- CaAg2S2(11-20) surface (space group P-3m1, No. 164), 6.2 Å film: HISS theoretical minimum direct band gap 2.414 eV
- La2FeAlO6 (space group I4/m, No. 87), Zn at the Fe position, 1 in 4: DFT (PBEsol) (remark: not the ground state) total spin moment per cell 14 μ_B, highest spin moment of any atom 3.797 μ_B
- Fe6Co(0001) surface (space group R-3m, No. 166), 5.7 Å film: hybrid DFT (HSE06) mean density of states in a window of roughly ±0.2 eV centred on EF 0.271 states/eV per atom, spin polarization P close to the Fermi level -28.46 %, highest spin moment of any atom 3.260 μ_B
- Ru5Pt4 (space group I4/mmm, No. 139): DFT (LDA) mean density of states in a window of roughly ±0.2 eV centred on EF 0.899 states/eV per atom
- Cd4Zn4S5Te3 (space group P3m1, No. 156), neutral Te vacancy (next to 4 Zn), 48-atom cell, from the pure elements: hybrid DFT (HSE06) (remark: doubtful: it includes the strain energy of another functional's geometry) defect formation energy 3.29 eV
- Ba2CrNbO6 (space group Fm-3m, No. 225): LDA+U (remark: not the ground state) highest spin moment of any atom 2.795 μ_B
- ordered Zr0.6Ti0.4N(010) surface (space group Immm, No. 71), 4.4 Å film: hybrid DFT (HSE06) theoretical VBM–CBM gap 0.00 eV
- Cs3Al2GaBi3H3 (space group R3, No. 146): SevenNet-l3i5 (machine-learned potential) formation energy -0.29 eV/atom
- ZrIr2Si(001) surface (space group Cmcm, No. 63), 13.8 Å film: hybrid DFT (HSE06) theoretical VBM–CBM gap 0.00 eV
- Pb2SnSTe2 (space group P-3m1), (11-20) surface, 4.4 Å film: vdW-DF2 CBM depth below vacuum 3.49 eV
- β-NaFeO2-type MgSiN2, Na at the Mg position, 1 in 8: hybrid DFT (HSE06) substitution energy 3.87 eV
- Mn2CoO6 (space group C2/m, No. 12), two-dimensional structure, 2 layers: HSE06+D3(BJ) (remark: not the ground state) VBM depth below vacuum 9.43 eV